Simulation summary

We ran HSE on a germanium-for-gallium substitution in ordered Ga0.125Al0.875N in Cm (an ordered alloy) (remark: this charge state isn't settled) and found that its distance from the Ge atom to its nearest neighbour, N (charge -1) is 1.99 Å and its displacement of the Ge atom from the lattice site (charge -1) is 0.03 Å.